Calculated properties

Within rev-vdW-DF2, splitting of chemisorbed CH3CH2CH2C into adsorbed CH3CH2CHC and a hydrogen adatom on Al-terminated Ni2Al3(10-11) (remark: this method missed its lab check) is found to have an E_a from the adsorbed reactant of 1.10 eV.